Crystal & Space group & System & Method & Remark & Result \\
\hline
amorphous InGaZnO$_4$ with a surface OH density of 6.9 nm⁻² & - & band of the Hf-Cl stretch of Cl bonded to Hf (mixed with the motion of the slab's own bonds; one mode per cell) at the reacting site before the step O-HfCl3* + H2O → O-HfCl2(OH)* + HCl (earlier: HfCl4 binds at O-H and loses Cl as HCl), supercell cross-section 1.2 nm² & r2SCAN+rVV10 & one small patch, and a learned potential made the glass; other bonds also changed, which the equation doesn't show; less sure, as it couples to atoms that were held & relative weight of the specified vibration in the band 59 % \\
wurtzite ZnO containing 25 at.% cadmium relative to total cations & - & (0001) film, biaxial strain ε = -2%, one Zn$_{36}$Cd$_{12}$O$_{48}$ quasirandom cell, lowest-lying unconstrained +P to −P path found, 48 f.u. & r²SCAN & not checked against measurements & ΔE$_{sw}$ (switching barrier) 63.6 meV per formula unit \\
RuH(PF$_3$)$_2$* fragmentation step giving RuH(PF$_3$)* + PF$_3$* on a RuAl(110) slab with an Al/Ru mixed termination & - & - & harmonic transition-state theory on r2SCAN+rVV10//rev-vdW-DF2 & the same calculation in rev-vdW-DF2 missed its lab check on barriers; a ligand is bound by another atom than usual; the slab's lower magnetic state isn't used & log10 of the backward rate constant in site⁻¹ s⁻¹ at 300 °C and unit coverages 2.6 \\
α-cristobalite SiO2(101) with 4.9 single silanols per nm² & - & band of the antisymmetric W-F stretch of F bonded to W (the lower in wavenumber of 2 such; one mode per cell) at the reacting site after the step O-SiMe3* + WF6 → O-WF5* + SiMe3F (earlier: SiMe3(NMe2) binds at O-H and loses NMe2 as HNMe2), 1.6 nm² cell & r2SCAN+rVV10 & such values missed their lab check in r2SCAN+rVV10; the product may have lower forms & harmonic vibrational frequency 626 cm-1; harmonic band position after H → D exchange 626 cm-1 \\
gaseous AlMe2(dmae) & - & name: (2-dimethylaminoethoxo)dimethylaluminium & binary-encounter-Bethe (BEB) theory on Hartree-Fock orbitals with an ωB97M-V threshold & this method missed its lab check & peak electron-impact total ionization cross section (TICS) 22.2 Å² \\
hydroxylated anatase TiO2(001), with 4.7 terminal OH per nm² & - & N atom (in C4H13N2OTi; bonded to 2 C and Ti; one of 2 alike) of the adsorbed product of the step O-Ti(NMe2)3* + OH → O-Ti(NMe2)2(OH)* + NMe2 (earlier: Ti(NMe2)4 binds at O-H and loses NMe2 as HNMe2), coverage 0.78 per nm² & HSE06 ΔSCF on r2SCAN+rVV10 geometries & not checked against measurements; the real surface's full reconstruction is left out; the product may have lower forms & N 1s binding energy shift relative to N bonded to 2 C and Ti in gas-phase TDMAT 0.00 eV \\
zinc-blende AlP & F-43m & Cr on Al's site, charge +1, 2 unpaired electrons, no free-carrier scattering, 1e20 defects/cm³ & PBEsol (partly with r2SCAN force constants) + T-matrix and Boltzmann transport & the same calculation in r2SCAN missed its lab check on dopants that give free carriers; leaves out scattering by the defect's spin or reorientation & mean phonon-defect scattering rate at 1 THz (mass perturbation only) 0.039 ns⁻¹; mean phonon-defect scattering rate at 1.5 THz (mass perturbation only) 0.25 ns⁻¹; mean phonon-defect scattering rate at 2 THz (mass perturbation only) 1.1 ns⁻¹; mean phonon-defect scattering rate at 3 THz (mass perturbation only) 22 ns⁻¹; mean phonon-defect scattering rate at 4 THz (mass perturbation only) 30 ns⁻¹; mean phonon-defect scattering rate at 6 THz (mass perturbation only) 17 ns⁻¹ \\
hydrogen interstitial (H_i) in amorphous In-Ga oxide with In:Ga = 1:5 & - & - & HSE & a learned potential made the glass; the activation energy is too high, to judge by measurements & spread (σ) between samples of the long-range migration energy barrier from the most stable site, charge +1 0.11 eV \\
β-Si$_3$N$_4$(0001) with 6.0 NH$_2$ and 6.0 NH per nm², following addition of 5.3 HCl per nm² & - & one impact of a neutral 50 eV Ar atom, θ$_i$ = 0°, aimed at a spot 0.1 Å from the highest-lying Si atom, trajectory line 1.22 Å from H lying 4.1 Å above the top and 0.33 Å from H lying 3.1 Å above the top, T = 0 K, evaluated at the force maximum on the projectile & r²SCAN & not checked against measurements; one trajectory, not a mean & PE vs. resting slab + distant projectile 10.21 eV \\
the gas-phase protolysis SiCl3F + HCl → SiCl4 + HF & - & - & transition-state theory with Eckart tunneling on PW6B95-D3(BJ)//ωB97X-D3(BJ) & the same calculation in ωB97M-V missed its lab check on rates & common logarithm of the high-pressure limiting rate coefficient in cm³ molecule⁻¹ s⁻¹ at 100 °C -37.3; common logarithm of the high-pressure limiting rate coefficient in cm³ molecule⁻¹ s⁻¹ at 200 °C -32.2; common logarithm of the high-pressure limiting rate coefficient in cm³ molecule⁻¹ s⁻¹ at 300 °C -28.8; common logarithm of the high-pressure limiting rate coefficient in cm³ molecule⁻¹ s⁻¹ at 400 °C -26.4 \\
amorphous GaZnO_x (Ga/Zn = 1/2) & - & O atom (bonded to 1 Ga and 2 Zn at 1.88 to 1.89 Å), non-defective cell, melt-quench realization 6 & r²SCAN & such values missed their lab check; a learned potential made the glass; the sign means little, as η is near 1 & ¹⁷O quadrupole coupling constant (C_Q) 3.65 MHz; quadrupole asymmetry parameter η 0.94 \\
HF-mediated W–O bond scission in the WO$_3$ model cluster WO$_2$(OH)-OWO$_2$OH in water & - & 6 additional explicit water molecules, 1 M etchant, pathway in which the metal first binds the incoming group & ωB97M-V/SMD//B3LYP-D4 & this method missed its lab check; includes the metal's uptake of water; the metal may hold too few waters; forms with a further bridge, which can be much lower, were left out & ΔG(separated reactants → reactant complex) at 25 °C -59.6 kJ/mol; Gibbs energy of activation for TS1 measured from the separated reactants (W-F formation and H transfer, 25 °C) -35.9 kJ/mol; relative Gibbs energy of intermediate 1 (bond intact, new group other than H2O on the metal center, 25 °C, separated reactants = 0) -91.2 kJ/mol; free energy of the hydrogen-transfer transition state TS2 with respect to the isolated reactants at 25 °C -47.2 kJ/mol; Gibbs free energy change at 25 °C from the separated reactants to the second intermediate, with the bond intact and a new non-water ligand on the metal center -68.6 kJ/mol; free energy of the third transition state (W-O bond breaking) with respect to the isolated reactants at 25 °C -28.8 kJ/mol \\
amorphous InGaO_x (In/Ga = 1/1) & - & O atom (bonded to 3 Ga; 2.68 Å from the defect) at an O vacancy holding one H (charge +1; as H on metal; the missing O was bonded to 1 In and 2 Ga; nearest metals Ga at 1.9 Å, Ga at 1.9 Å, In at 2.4 Å, In at 3.4 Å and Ga at 3.5 Å) & HSE06 on r2SCAN geometries & such values missed their lab check; a learned potential made the glass & ¹⁷O quadrupole coupling constant (C_Q) 6.09 MHz \\
amorphous InGaO_x (In/Ga = 2/1) & - & Ga atom (with a share of the trapped electrons; neighbours O at 1.86, 1.87 and 1.99 Å; nearest metal In at 2.64 Å; 4.09 Å from the defect) at interstitial H (charge -1; as a hydroxyl; nearest metals In at 2.5 Å, Ga at 2.6 Å, In at 2.6 Å, In at 2.7 Å and In at 3.3 Å) & LAK on r2SCAN geometries & such values missed their lab check; a learned potential made the glass; metals trap two of the electrons, and in HSE06 such forms are almost never as stable as charge +1; the sign means little, as η is near 1 & gallium-71 quadrupolar coupling C_Q -30.6 MHz; quadrupole asymmetry parameter η 0.90 \\
amorphous GaZnO_x (Ga/Zn = 1/5) & - & Zn atom (bonded to 4 O at 1.94 to 2.04 Å), non-defective cell, melt-quench realization 5 & HSE06 on r2SCAN geometries & such values missed their lab check; a learned potential made the glass & nuclear quadrupole coupling constant C_Q of ⁶⁷Zn 21.0 MHz \\
a-In–Ga–Zn–O with cation ratio In:Ga:Zn = 2:1:1 & - & O atom (bonded to 1 In, 1 Ga and 1 Zn; 2.93 Å from the defect) at an O vacancy with one H 2.3 Å away (charge -1; as H on metal; the missing O was bonded to 1 In and 2 Ga; the metals nearest to the vacant site are Ga at 1.7 Å, In at 1.7 Å, Ga at 2.2 Å, Zn at 3.2 Å and In at 3.2 Å) & r²SCAN & not checked against measurements; a learned potential made the glass; it may ionize in a larger cell; metals trap two of the electrons, and in HSE06 such forms are almost never as stable as charge +1; without the cell's charged background, about 0.2 eV higher per unit of positive charge; with the core hole its sign may differ & O 1s binding energy shift in the initial-state approximation, relative to the O mean in the pristine film 0.06 eV; initial-state oxygen 1s core-electron binding energy minus that of the same atom without the defect -0.07 eV \\